{"compound": "hexagonal GaN", "system": "Mn(Ga)-As(N) complex, charge +2, spin 1, about C3v symmetry, nucleus: Ga with 4 N at 1.91 to 2.01 Å, 2.91 Å from the atom with the most spin, mean of 3 alike", "method": "HSE06", "e²qQ/h for ⁶⁹Ga [MHz]": 27.8, "quadrupole asymmetry parameter": 0.42, "local spin population from Voronoi analysis [electrons]": 0.007, "s-orbital spin population in the atom's PAW sphere [electrons]": 0.003, "net p-electron spin within the atom's projector augmented-wave sphere [electrons]": 0.006}